DFT results

PBEsol ΔSCF on HSE06 geometries predicts that a Si atom (bonded to 1 O at 1.82 Å and 3 C at 1.85 to 1.86 Å; 1.9 Å from the defect's centre; 2.3 Å into the 4H-SiC from the interface) at a C vacancy (charge 0; 2.2 Å into the 4H-SiC from the interface) in a stack of SiO₂ on (112̄0)-oriented SiC (4H polytype) (remark: atoms' shifts narrowly missed their lab check; one small model of the interface; atoms move off their sites; the frozen core made Si's shifts 12% too large in test molecules) has a core-level Si 2p binding-energy shift (relative to the same atom without the defect) of 0.99 eV, an initial-state part of the Si 2p shift (relative to the same atom without the defect) of 0.92 eV and a final-state (screening) part of the Si 2p shift (relative to the same atom without the defect) of 0.07 eV. PBEsol ΔSCF on HSE06 geometries predicts that a Si atom (bonded to 2 O at 1.61 to 1.62 Å, 1 Cl at 2.04 Å and 1 Si at 2.36 Å; bonded to the added Cl; 0.8 Å into the Si from the interface) at a regular Si-Si bond with added Cl (charge 0; spin moment 1 μB; 1.0 Å into the Si from the interface) in a stack of SiO₂-covered Si(001) (model #2) (remark: atoms' shifts narrowly missed their lab check; one small model of the interface; the mean of any spin-split line; the named bond stays whole, and another breaks; the frozen core made Si's shifts 12% too large in test molecules) has a core-level Si 2p binding-energy shift (relative to the same atom without the defect) of 0.65 eV. r²SCAN ΔSCF on HSE06 geometries predicts that a Si atom (bonded to 3 O at 1.66 to 1.67 Å and 1 Hf at 3.08 Å; 1.4 Å from the defect's centre; 2.6 Å into the amorphous SiO2 from the Si/SiO2 interface at the channel's lower face) at an O vacancy (charge 0; 2.6 Å into the amorphous SiO2 from the SiO2/HfO2 interface nearest the channel's lower face) in a stack of HfO₂ on Si(001) with an interfacial SiO₂ layer (remark: atoms' shifts narrowly missed their lab check; one small model of the interface; the frozen core made Si's shifts 12% too large in test molecules; includes this model's interface dipole) has a core-level Si 2p binding-energy shift (relative to the mean line inside the Si without the defect) of 1.45 eV. r²SCAN ΔSCF on HSE06 geometries predicts that a Si atom (bonded to 2 Si at 2.34 to 2.35 Å and 2 Ge at 2.38 to 2.44 Å; 3.9 Å from the defect's centre; 4.9 Å into the Si0.5Ge0.5 from the interface) at a Si vacancy (charge -2; 7.7 Å into the Si0.5Ge0.5 from the interface) in a stack of pseudomorphic Si₀.₅Ge₀.₅ layer on the Si(001) substrate (remark: atoms' shifts narrowly missed their lab check; one small model of the interface; not converged with the cell's size; the frozen core made Si's shifts 12% too large in test molecules) has a core-level Si 2p binding-energy shift (relative to the mean line inside the Si0.5Ge0.5 without the defect) of -0.72 eV. HSE06 ΔSCF predicts that a Si atom (bonded to 4 O at 1.59 to 1.67 Å; 4.8 Å from the defect's centre; 1.3 Å into the amorphous SiO2 from the interface) at interstitial H (charge +1; 2.3 Å into the amorphous SiO2 from the interface) in a stack of amorphous SiO₂ capped with amorphous Al₂O₃ (remark: atoms' shifts narrowly missed their lab check; one small model of the interface; includes a wider rearrangement of the stack; the frozen core made Si's shifts 12% too large in test molecules) has a core-level Si 2p binding-energy shift (relative to the same atom without the defect) of 0.34 eV. PBEsol ΔSCF on HSE06 geometries predicts that a Si atom (bonded to 1 F at 1.61 Å, 2 Ge at 2.34 to 2.35 Å and 1 Si at 2.42 Å; bonded to the added F; 0.7 Å into the Si0.75Ge0.25 from the Si0.75Ge0.25/SiO2 interface at the channel's lower face) at a Si dangling bond (backed by two Ge and one Si) with added F (charge 0; at the Si0.75Ge0.25/SiO2 interface at the channel's lower face) in a stack of HfO₂/SiO₂ on (001) Si₀.₇₅Ge₀.₂₅ coherently strained to silicon (remark: atoms' shifts narrowly missed their lab check; one small model of the interface; the alloy is an ordered stand-in; the frozen core made Si's shifts 12% too large in test molecules) has a core-level Si 2p binding-energy shift (relative to the mean line inside the Si0.75Ge0.25 without the defect) of 0.96 eV, an initial-state part of the Si 2p shift (relative to the mean line inside the Si0.75Ge0.25 without the defect) of 0.64 eV and a final-state (screening) part of the Si 2p shift (relative to the mean line inside the Si0.75Ge0.25 without the defect) of 0.32 eV. HSE06 ΔSCF predicts that a Si atom (bonded to 3 O at 1.62 to 1.65 Å and 1 Si at 2.32 Å; 1.3 Å from the defect's centre; 5.2 Å into the amorphous SiO2 from the interface) at an O vacancy (charge 0; 6.2 Å into the amorphous SiO2 from the interface) in a stack of monoclinic HfO2(001) on amorphous SiO2 (remark: atoms' shifts narrowly missed their lab check; one small model of the interface; the frozen core made Si's shifts 12% too large in test molecules) has a core-level Si 2p binding-energy shift (relative to the same atom without the defect) of -0.68 eV. r²SCAN ΔSCF on HSE06 geometries predicts that a Si atom (bonded to 4 O at 1.58 to 1.70 Å; 4.7 Å from the defect's centre; 1.0 Å into the amorphous SiO2 from the interface) at an O vacancy with added 2 H (charge +4; 0.4 Å into the amorphous SiO2 from the interface) in a stack of layer of (100)-oriented o-Hf₀.₅Zr₀.₅O₂ with an amorphous SiO₂ underlayer (remark: atoms' shifts narrowly missed their lab check; one small model of the interface; the alloy is an ordered stand-in; the passivant doesn't stay bonded at the defect; the frozen core made Si's shifts 12% too large in test molecules) has a core-level Si 2p binding-energy shift (relative to the same atom without the defect) of 1.10 eV. HSE06 ΔSCF on r²SCAN geometries gives a pair made of an O monovacancy and a H interstitial defect in zircon-type ZrSiO₄ (charge -1, atom: Si with 3 O at 1.68 to 1.70 Å, 1.4 Å from the defect) (remark: such values missed their lab check; the frozen core may make Si's shifts 10 to 20% too large) a core-level Si 2p binding-energy shift (relative to the perfect crystal) of -1.74 eV. PBEsol ΔSCF on HSE06 geometries gives a Si atom (bonded to 4 N at 1.69 to 1.90 Å; 3.3 Å from the defect's centre; 1.4 Å into the amorphous Si3N4 from the interface) at an N vacancy (charge +1; 1.2 Å into the amorphous Si3N4 from the interface) in a stack of Si₃N₄ on (111)-oriented Si (remark: atoms' shifts narrowly missed their lab check; one small model of the interface; atoms move off their sites; the frozen core made Si's shifts 12% too large in test molecules) a core-level Si 2p binding-energy shift (relative to the same atom without the defect) of 0.72 eV, an initial-state part of the Si 2p shift (relative to the same atom without the defect) of 0.74 eV and a final-state (screening) part of the Si 2p shift (relative to the same atom without the defect) of -0.02 eV. r²SCAN ΔSCF on HSE06 geometries gives a Si atom (bonded to 1 H at 1.53 Å and 3 O at 1.58 to 1.60 Å; bonded to the added H; 3.4 Å into the amorphous SiO2 from the interface) at an O vacancy with added 2 H (charge +2; 1.1 Å into the amorphous SiO2 from the interface) in a stack of a-SiO₂ on a-InGaZnO₄ (model 2) (remark: atoms' shifts narrowly missed their lab check; one small model of the interface; the frozen core made Si's shifts 12% too large in test molecules) a core-level Si 2p binding-energy shift (relative to the same atom without the defect) of 1.65 eV. r²SCAN ΔSCF on HSE06 geometries gives a Si atom (bonded to 4 N at 1.79 to 1.88 Å and 1 Si at 2.40 Å; bonded to the added Si; 6.2 Å into the amorphous Si3N4 from the other interface) at interstitial Si (charge 0; 6.6 Å into the amorphous Si3N4 from the interface) in a stack of SiO2 on Si3N4 (remark: atoms' shifts narrowly missed their lab check; one small model of the interface; includes a wider rearrangement of the stack; a bond of the stack has broken; the frozen core made Si's shifts 12% too large in test molecules) a core-level Si 2p binding-energy shift (relative to the same atom without the defect) of -0.81 eV.